Computed values

Within TASK, SnMgS2 [P4mm] is found to have a mh* (harmonic average over directions) of 0.777 m_0. GaIn₃O₆ [R3] (biaxial ε∥ = -1.5%, (0001) plane) was studied in RPBE (remark: doubtful), where its mh* (harmonic average over directions) equals 1.520 m_0. MgCdSSe [P3m1] (biaxial ε∥ = +1.5%, (11-20) plane) was studied in rSCAN, where its mh* (harmonic average over directions) equals 0.474 m_0. Within r²SCAN, Al₂Ga₂InP₅ [Cm] (cell parameters taken from InGa₂Al₂As₅) is found to have a mh* (harmonic average over directions) of 0.254 m_0. CdSSe₄ [Pmn2₁] (+1.6% uniaxial strain parallel to [100]) was studied in DFT-LDA, where its mh* (harmonic average over directions) equals 0.420 m_0. Ga₃InSe₃S [P3m1] was studied in DFT-LDA, where its mh* (harmonic average over directions) equals 0.214 m_0. MgKSb [P4/nmm] (biaxial ε∥ = -1.5%, (110) plane) was studied in r2SCAN+D4 (remark: doubtful), where its mh* (harmonic average over directions) equals 0.568 m_0. SnSi₅C₄Ge₂ [R3] was studied in GGA-PBEsol, where its mh* (harmonic average over directions) equals 0.401 m_0. TiZrPb₂O₆ [Pmm2] was studied in GGA-PBE (remark: doubtful), where its mh* (harmonic average over directions) equals 0.511 m_0. Within RPBE, a sheet of Ge2TeSe (+2% uniaxial strain along a shortest lattice vector, other dimensions held) is found to have a mh* (harmonic average over directions) of 0.278 m_0. Ba3SrTa2O9 [P-3m1] (-1% biaxial strain in the (11-20) plane) was studied in AM05, where its mh* (harmonic average over directions) equals 1.642 m_0, its total energy per atom referenced to zero strain equals 1.707 meV/atom and its average of the two in-plane principal stresses (tension taken as positive) equals -1.822 GPa. Within GGA-PBE, BiZrBaNaO₆ [F-43m] (biaxial ε∥ = -2.4%, (001) plane) (remark: doubtful) is found to have a mh* (harmonic average over directions) of 1.444 m_0.